Computed values

LAK on r2SCAN geometries run on InGaZnO4 in a low-density amorphous state at 5.53 g/cm³, O atom (neighbours Zn at 1.88 Å (which has 4 O), In at 2.06 Å (5 O), In at 2.13 Å (6 O); 3.4 Å from the defect) at an O vacancy (charge +1; the missing O was bonded to 2 In and 1 Ga; nearest metals Ga at 1.3 Å, In at 1.9 Å, In at 2.7 Å, Ga at 3.3 Å and Zn at 3.6 Å) (remark: not checked against measurements; a learned potential made the glass; this form is never the stable one in HSE06) finished: isotropic hyperfine interaction constant of the ¹⁷O nucleus = -31.5 MHz, ¹⁷O hyperfine principal value (smallest in magnitude) = -22.0 MHz, ¹⁷O hyperfine principal value (intermediate in magnitude) = -22.1 MHz, ¹⁷O hyperfine principal value (largest in magnitude) = -50.3 MHz
PBE0-D3(BJ)/SMD//B3LYP-D4 with no outer waters run on the aqueous conversion of [SnCl(H2O)5]³⁺ (octahedral, singlet) to [SnCl(H2O)6]³⁺ (pentagonal bipyramidal, singlet), balanced by liquid water (remark: not checked against measurements) finished: standard-state Gibbs free energy change (25 °C) = 16.9 kJ/mol
r2SCAN+rVV10//rev-vdW-DF2 run on reaction N2H4* → 2 NH2* on Ir(111) precovered with 1.9 (MeCp) per nm², 1.61 nm² surface supercell (remark: the same calculation in rev-vdW-DF2 missed its lab check on clean surfaces' barriers; any barrier to entering the layer is left out) finished: ETS relative to the gas-phase reactant = -1.10 eV
r2SCAN+rVV10//rev-vdW-DF2 run on Si2H6 adsorbed on Si-terminated C54-TiSi2(111) precovered with 4.4 CH3CH(CH3)O per nm², 1.36 nm² cell (remark: the same calculation in rev-vdW-DF2 missed its lab check on clean surfaces; the surface itself rearranges; the layer rearranges into a lower form than its reference; an adsorbed state may be short-lived; the search may have missed a lower arrangement of the layer) finished: adsorption energy (negative values indicate binding) = -0.23 eV
r2SCAN+rVV10 run on isolated slab with 8 metal-atom layers built from bulk P42/nmc HfO2 in the (112) orientation, indexed with a = 3.6 Å, b = 3.6 Å, c = 5.2 Å, clean slab biaxially strained by +1.5% (remark: not checked against measurements; it may have no barrier to the lower form; only metastable) finished: magnitude of the in-plane cation–anion polar displacement at the film center = 0.028 angstrom, magnitude of the relative cation–anion displacement along the surface normal in the middle of the slab = 0.000 angstrom
PBEsol run on Pb3Ca (Pm-3m, no. 221) (remark: the lattice has imaginary phonons at 295 K in one or more functionals) finished: unit cell dimension a = 4.862 angstrom [experimental value: a = 4.901 Å (Cu3Au type, at 75.2 at.% Pb)]
r2SCAN ΔSCF on r2SCAN+rVV10 geometries run on α-cristobalite SiO2(101) surface with 4.9 single silanol groups per nm², O atom (in C3H8AlO2; bonded to H and Al) of the adsorbed product of the step O-AlMe(OiPr)* + H2O → O-Al(OH)(OiPr)* + CH4 (earlier: AlMe2(OiPr) monomer binds at O-H and loses Me as CH4), at a coverage of 0.61/nm² (remark: its lab check passed, but had no case like this; the product may have lower forms) finished: O 1s core-level binding energy (CLBE, from the surface's pre-adsorption vacuum level, aligned to one measured peak) = 537.27 eV, EB(O 1s) − EB(substrate O 1s) = -0.70 eV, initial-state component of the O 1s binding energy shift with respect to the substrate line = -1.40 eV, final-state contribution to the O 1s core-level shift relative to the substrate peak = 0.70 eV
r2SCAN on r2SCAN+rVV10 geometries run on Si27C18O45H54 supercell representing low-k OSG (SiCOH) with 2 terminal methyls per 3 Si, reaction Si-O + HCl → Si-Cl + H-O of one molecule with one Si-O bond, mean from a sample of 3 typical bonds (remark: barely checked against measurements; the glass is a bond-switching model; probably about 0.2 eV too low, to judge by coupled cluster on molecules) finished: transition state energy ETS (referenced to the free gas and pristine glass) = 1.52 eV, energy barrier relative to the most stable pre-reaction complex at the bond = 1.70 eV